First-principles data

formula, symmetry, method, calculated lowest direct energy gap at the G0W0 level including spin–orbit interaction [eV], calculated G0W0+SOC direct–fundamental gap difference [eV]
LuSe2Tl, #166, G0W0@r²SCAN (with r²SCAN's spin-orbit coupling added), 2.82, 1.09
LaTe2Tl, #166, G0W0@r²SCAN (with r²SCAN's spin-orbit coupling added), 2.36, 0.75